dugganite-type Pb3Mn3P2TeO14 | M06-SX (remark: not the ground state) | calculated widest band gap in the vicinity of the Fermi level: 3.951 eV | calculated E_gap (HOMO-LUMO): 3.951 eV | maximum spin magnetic moment on a single atom: 4.593 μ_B
LaGaOS2 in Pbcm, P substituting for O, 1 in 8 | LDA | net μ_spin per cell: 1 μ_B | maximum spin magnetic moment on a single atom: 0.478 μ_B
Mg2Ir3Sb in P-3m1 | HSE | calculated electronic band gap: 0.00 eV
RaAg2SnS4 (010) in #23, 7.2 Å film | HSE | specific surface energy: 0.20 J/m2
Y3PdZn3Si2 in #157, neutral point defect v_Si, 27-atom cell | GGA-PBEsol | electronic DOS in a window of about ±0.4 eV centered on the Fermi energy: 0.489 states/eV per atom
Ta4NbW in P4/mmm | r²SCAN | unit cell dimension a: 3.280 Å | cell parameter along the c axis: 9.851 Å | ρ: 15.67 g/cm³ | average nearest-neighbor distance ⟨d_NN⟩: 2.818 Å | mean interatomic distance between tungsten and its 8 nearest neighbouring atoms: 2.799 Å
Mg4PdAg2 in R-3m, neutral Mg vacancy (7-fold site), 28-atom cell | OFR2 | electronic DOS in a window of about ±0.4 eV centered on the Fermi energy: 0.361 states/eV per atom
NbWMo6 in #123, neutral point defect v_W, 32-atom cell, from the pure elements | GGA-PBEsol | E_form: 3.68 eV